Computed values

| compound | space group | theory | volume [Å³/atom] |
|---|---|---|---|
| LaO2 | P-1 | HSE06 | 16.3 |